Simulation summary

Task: estimate the GGA-PBE result for TaVO5 (Cmmm).
Answer: computed E_gap 0.00 eV

Q: What does PBE+D3(BJ) give for Hf2ZrTiS8 (P2/m) (+4.5% [010] uniaxial strain)?
A: The computed E_gap is 0.37 eV.